compound & functional & As-S bond length to the leaving ligand in the reactant [Å] & sum of Wiberg-Mayer bond orders to the leaving ligand & relaxed stretching force constant of the bond being broken [N/m] & Bader fragment charge of the leaving ligand before dissociation [e] & electronic bond dissociation energy without fragment relaxation [kJ mol⁻¹] \\
\hline
gas-phase reaction AsCl2(SH) → AsCl2 + SH & PBE0-D3(BJ) & 2.230 & 1.02 & 203 & -0.27 & 254 \\